DFT results

With r2SCAN, we obtain for P at the Σ9 (114)[1-10] symmetric tilt grain boundary in bcc Mo (substituting for Mo, 2.37 solute atoms per nm²) a shortest P-Mo distance of 2.46 Å, a Bader charge of the P solute of -1.20 e and an expansion normal to the boundary, relative to the clean one of -0.16 Å.